AgInMo2O8 (space group I-4, No. 82), P = 15 GPa
functional: GGA-PBE
lattice constant a: 5.016 Å
lattice constant c: 10.73 Å
density: 6.678 g/cm³
mean distance to the nearest neighbour: 1.874 Å
shortest distance from O to its first shell of neighbours: 1.791 Å
longest distance from O to its first shell of neighbours: 1.791 Å

HfSnSi2O8 (space group I-4m2, No. 119)
functional: r²SCAN
lowest optical phonon at the zone centre (negative if imaginary): 145.3 cm⁻¹

BiMn2SbO6 (space group R3), spins alternating (0001) planes
functional: GGA-PBEsol
remark: doubtful: it includes the strain energy of another functional's geometry
energy relative to the ferromagnetic start: 101.4 meV per Mn atom

baddeleyite TiO2, P = 4 GPa
functional: HSE
theoretical band gap: 3.74 eV
measured: TiO2 (phase not stated) at ambient pressure: band gap 3.0 eV (298 K)